PET-OMat-S (machine-learned potential) run on orthorhombic FeNi₅ [Cmmm] finished: bulk modulus K = 185 GPa
SevenNet-l3i5 (machine-learned potential) run on rhombohedral TaCoNiSi₃ [R3m] (remark: doubtful: it relaxed to a cell whose proportions differ from the given one's by over 8%) finished: bulk modulus K = 170 GPa
SevenNet-l3i5 (machine-learned potential) run on tetragonal LuKF₄ [P4/mmm] finished: bulk modulus K = 69 GPa
PET-OMAD-S (machine-learned potential) run on BaSrCd2Bi2H2 [P4mm], 1 + 1 superlattice finished: bulk modulus K = 35 GPa
EAM (force field) run on orthorhombic Ti₄Cu₃Ni₃ [Cmme], 2/2 superlattice (remark: doubtful: it relaxed to a cell whose proportions differ from the given one's by over 8%) finished: bulk modulus K = 119 GPa
vdW-DF3-opt1 run on tetragonal Ca₂ZrSiO₆ [P4/mmm], 1/1 superlattice finished: bulk modulus K = 180 GPa
MACE-MPA-0 (machine-learned potential) run on Ga2Al2P3Sb [P3m1] finished: bulk modulus K = 77 GPa
SevenNet-0 (machine-learned potential) run on monoclinic Ba₄Sb₂Sn₂AsP [Pm], 1/1 superlattice finished: bulk modulus K = 25 GPa
SevenNet-l3i5 (machine-learned potential) run on LaDyCo4B2C2 [Amm2], 1 + 1 superlattice (remark: not the ground state) finished: bulk modulus K = 158 GPa
EAM (force field) run on MoWPt4Pd4 [P21/m], 2 + 2 superlattice finished: bulk modulus K = 218 GPa
rigid-ion Morse (force field) run on MgZnO2 [P4/mmm], 1 + 1 superlattice finished: bulk modulus K = 178 GPa
PET-OMAD-S (machine-learned potential) run on tetragonal Al₆BiSbTe₄ [P4/nmm], 2/2 superlattice finished: bulk modulus K = 58 GPa
PET-OMat-S (machine-learned potential) run on Zr2Mn2Co2SnPb [Pmn21], 2 + 2 superlattice finished: bulk modulus K = 142 GPa
DFT-LDA run on RbKCu2C4 [P-4m2], 1 + 1 superlattice (remark: doubtful: it relaxed to a cell whose proportions differ from the given one's by over 8%) finished: bulk modulus K = 37 GPa
DFT (PBEsol) run on trigonal Ni₂TeSe₃S₃ [P31m], 1/1 superlattice finished: bulk modulus K = 66 GPa
PET-OMat-S (machine-learned potential) run on orthorhombic Sr₂Ni₄GaGe [Pmm2], 1/1 superlattice finished: bulk modulus K = 57 GPa
DFT (PBEsol) run on tetragonal LaCePt₈ [P4/mmm], 1/1 superlattice finished: bulk modulus K = 180 GPa
SevenNet-l3i5 (machine-learned potential) run on trigonal AgLaPd₂Al₂ [P-3m1] finished: bulk modulus K = 97 GPa
PET-OMat-S (machine-learned potential) run on Mg2CrMoN4 [P-6m2], 1 + 1 superlattice finished: bulk modulus K = 230 GPa
PET-MAD-S 1.6 (machine-learned potential) run on orthorhombic LaYIr₂As₂ [Pmm2], 2/2 superlattice finished: bulk modulus K = 127 GPa
PET-MAD-S 1.6 (machine-learned potential) run on CsAlBiH [P3m1] finished: bulk modulus K = 25 GPa
PET-MAD-S 1.6 (machine-learned potential) run on trigonal VMoWSi₃C₆ [P3m1], 1/1 superlattice finished: bulk modulus K = 217 GPa
SevenNet-0 (machine-learned potential) run on FeIr2Co [P4/mmm] finished: bulk modulus K = 288 GPa
SevenNet-l3i5 (machine-learned potential) run on Pt2AuIn [I4/mmm] finished: bulk modulus K = 178 GPa